DFT results

With r2SCAN, we obtain for an O atom (bonded to 1 Ga and 2 Zn at 1.84 to 1.89 Å) in amorphous In-Ga-Zn oxide (In:Ga:Zn = 2:1:1) (defect-free, quenched sample 6) (remark: such values missed their lab check; a learned potential made the glass) a ¹⁷O quadrupolar coupling constant C_Q of 5.61 MHz and a quadrupolar asymmetry of 0.24.